First-principles data

uncovered (0001) face of cobalt, Se atom (bonded to 3 Co of the surface) of reacted H2Se (split into Se (on Co) and 2 × H (on Co)), 1.19 nm⁻² coverage; RPBE ΔSCF on r2SCAN+rVV10 geometries (remark: its lab check passed, but had no case like this; its calibration, in a metal, may not carry over; other products may be lower); BE(Se 3d5/2) relative to the Fermi edge with single-line experimental calibration: 53.43 eV